DFT results

At the DFT (r2SCAN) level, a (11-20)-oriented slab of HgAsP (thickness t ≈ 9 Å (ordered-cell indices), Sb substitution at the outermost P sites) shows an electron affinity of 4.41 eV.